{"formula": "La3HfBi5", "sg": "P63/mcm", "case": "dilute In solute", "xc": "r²SCAN+rVV10", "remark": "it replaces Bi; with a chemical potential of -0.48 eV for the replaced atom", "solution enthalpy referenced to the pure solute element [eV]": 0.39}
{"formula": "L10 PtCo", "sg": "P4/mmm", "case": "isolated Se solute atom", "xc": "DFT-r2SCAN", "remark": "it replaces Co; with a chemical potential of -0.1 eV for the replaced atom", "solution enthalpy referenced to the pure solute element [eV]": 1.22}
{"formula": "Mn (elemental manganese)", "sg": "P4_132", "case": "isolated Sr solute atom", "xc": "DFT-r2SCAN", "remark": "it replaces Mn", "solution enthalpy referenced to the pure solute element [eV]": 2.93, "volume change ΔV [Å³ per solute atom]": 25.2}
{"formula": "ThCr2Si2-type Co2SrSi2", "sg": "I4/mmm", "case": "isolated Nb solute atom", "xc": "DFT-r2SCAN", "remark": "it replaces Co; with a chemical potential of -0.22 eV for the replaced atom", "solution enthalpy referenced to the pure solute element [eV]": 1.11}
{"formula": "WC-type zirconium monotelluride", "case": "isolated Ba solute atom", "xc": "DFT-r2SCAN", "remark": "it replaces Zr; with a chemical potential of -0.74 eV for the replaced atom", "solution enthalpy referenced to the pure solute element [eV]": 0.70}
{"formula": "D022 titanium trialuminide", "sg": "I4/mmm", "case": "isolated Si solute atom", "xc": "DFT-r2SCAN", "remark": "it replaces Al; with a chemical potential of -0.31 eV for the replaced atom", "solution enthalpy referenced to the pure solute element [eV]": -0.45}
{"formula": "Ti2Ge3Si", "sg": "Pmma", "case": "isolated Nb solute atom", "xc": "DFT-r2SCAN", "remark": "it replaces Ti; with a chemical potential of -1.33 eV for the replaced atom", "solution enthalpy referenced to the pure solute element [eV]": -0.76}
{"formula": "Be2Zr", "sg": "P6/mmm", "case": "isolated V solute atom", "xc": "DFT-r2SCAN", "remark": "it replaces Zr; Another defect let the crystal relax to a form that is 5 meV per atom lower, so the crystal may be unstable, though in a metal so small a gain may come from the sampling of k-points; with a chemical potential of 0.0 eV for the replaced atom", "solution enthalpy referenced to the pure solute element [eV]": 0.93}
{"formula": "rock-salt titanium(IV) carbide", "sg": "Fm-3m", "case": "isolated Ge solute atom", "xc": "DFT-r2SCAN", "remark": "it replaces C; with a chemical potential of -0.93 eV for the replaced atom", "solution enthalpy referenced to the pure solute element [eV]": 2.68}
{"formula": "α-Ta2C", "sg": "P-3m1", "case": "dilute Cu solute", "xc": "DFT-r2SCAN", "remark": "it replaces Ta; with a chemical potential of -0.64 eV for the replaced atom", "solution enthalpy referenced to the pure solute element [eV]": 2.76}
{"formula": "Y2BiO2", "sg": "I4/mmm", "case": "dilute In solute", "xc": "DFT-r2SCAN", "remark": "it replaces Bi; with a chemical potential of -0.93 eV for the replaced atom", "solution enthalpy referenced to the pure solute element [eV]": 0.19}
{"formula": "Cu7Mn", "sg": "Fm-3m", "case": "isolated S solute atom", "xc": "DFT-r2SCAN", "remark": "it replaces Mn; with a chemical potential of -0.18 eV for the replaced atom", "solution enthalpy referenced to the pure solute element [eV]": 0.03}
{"formula": "Sn3Pt2", "sg": "P6_3/mmc", "case": "isolated Cu solute atom", "xc": "DFT-r2SCAN", "remark": "it replaces Pt; with a chemical potential of -1.17 eV for the replaced atom", "solution enthalpy referenced to the pure solute element [eV]": 0.22}
{"formula": "Ag2CaGe2", "sg": "I4/mmm", "case": "isolated Ga solute atom", "xc": "DFT-r2SCAN", "remark": "it replaces Ag; with a chemical potential of 0.0 eV for the replaced atom", "solution enthalpy referenced to the pure solute element [eV]": -0.27}
{"formula": "Re3As7", "sg": "Im-3m", "case": "isolated Sn solute atom", "xc": "DFT-r2SCAN", "remark": "it replaces As; with a chemical potential of 0.0 eV for the replaced atom", "solution enthalpy referenced to the pure solute element [eV]": -0.19}
{"formula": "PtZrSi", "sg": "Pnma", "case": "isolated As solute atom", "xc": "DFT-r2SCAN", "remark": "it replaces Si; with a chemical potential of -1.29 eV for the replaced atom", "solution enthalpy referenced to the pure solute element [eV]": -0.74}